DFT results

- krypton (space group Fm-3m), at 2 GPa: HISS (remark: doubtful) hole mass (harmonic mean over directions) 1.388 m_e
- Sc<sub>3</sub>GaAl<sub>2</sub>N<sub>6</sub> (space group Cm), +1.6% uniaxial strain parallel to [001]: BLYP hole mass (harmonic mean over directions) 0.649 m_e
- Sc6SeTe8 (space group P3m1): rev-vdW-DF2 (remark: doubtful: the gap is so narrow that the bands may be inverted) hole mass (harmonic mean over directions) 0.238 m_e
- tetragonal SrTiO3 (space group I4/mcm), at 3 GPa: r²SCAN (remark: doubtful) hole mass (harmonic mean over directions) 1.315 m_e
- Li2UO4 (space group I4/mmm): rVV10+U (remark: doubtful) hole mass (harmonic mean over directions) 5.751 m_e
- Hf<sub>4</sub>SnS<sub>6</sub>Se<sub>4</sub> (space group P3m1), at 0.5 GPa: GLLB-SC hole mass (harmonic mean over directions) 0.375 m_e
- barium manganese trioxide (space group P-3m1): r²SCAN (remark: not the ground state) hole mass (harmonic mean over directions) 1.654 m_e, largest spin moment on one atom 2.688 μB; vs observed: BaMnO3 (hexagonal, P63/mmc): ordered moment = 3 μB (for Mn, 1.8 K)
- BTe (space group Fmm2): mTASK (remark: doubtful) hole mass (harmonic mean over directions) 0.253 m_e
- C<sub>23</sub>H<sub>12</sub>F<sub>3</sub>NO<sub>6</sub>Se<sub>4</sub> (space group P-1), using the C<sub>23</sub>H<sub>12</sub>F<sub>3</sub>NO<sub>6</sub>S<sub>4</sub> cell parameters: r²SCAN+D3(BJ) hole mass (harmonic mean over directions) 2.871 m_e
- 4H-carborundum, [1-100], [0001] shear strain component = +2.4%: GFN1-xTB (tight binding) hole mass (harmonic mean over directions) 1.006 m_e, energy relative to the unstrained cell 2.317 meV/atom, shear stress 2.733 GPa; vs observed: unstrained SiC (4H, P63mc): hole mass = 1 m_e (density-of-states)
- Pb<sub>6</sub>Cd<sub>4</sub>Se<sub>4</sub>TeS<sub>5</sub> (space group Pm): r²SCAN hole mass (harmonic mean over directions) 0.311 m_e
- C<sub>10</sub>H<sub>6</sub>Ga<sub>2</sub>F<sub>4</sub>N<sub>4</sub> (space group C2/m), uniaxially strained by +3% along [001], zero transverse strain: rVV10 (remark: doubtful) hole mass (harmonic mean over directions) 3.564 m_e
- LuAgOSe (space group P4/nmm): r²SCAN hole mass (harmonic mean over directions) 0.601 m_e, shear modulus (Hill average) 40.98 GPa, Young's modulus (Hill average) 106.8 GPa, elastic constant C11 176.5 GPa, elastic constant C12 80.21 GPa
- Cd5SeTe4 (space group I-4): PBEsol hole mass (harmonic mean over directions) 0.135 m_e
- GeTiO<sub>3</sub> (space group Amm2): r²SCAN hole mass (harmonic mean over directions) 0.695 m_e
- CsScS<sub>2</sub> (space group R-3m): LAK hole mass (harmonic mean over directions) 0.591 m_e